DFT results

Calculations on CaLa$_{2}$ORhS$_{5}$ (space group P1) with SevenNet-0 (machine-learned potential) (remark: doubtful: the cell and its end members may not have kept one structure) yield an enthalpy of mixing ΔH$_{mix}$ from the R-3 end members CaLa$_{2}$RhO$_{6}$ and CaLa$_{2}$RhS$_{6}$ of -13.02 meV per atom.